- B2 AuLi: PBE DOS near EF (about ±0.2 eV) 0.237 states/eV per atom